PET-OMat-S (machine-learned potential) predicts that orthorhombic TaNbB4 (space group Cmmm) has a formation energy of -0.67 eV per atom.